DFT results

Compound & Space group & Functional & Volume [A^3/atom] \\
\hline
Ca$_{2}$BiSbO$_{6}$ & R-3 & GGA-PBEsol & 14.0 \\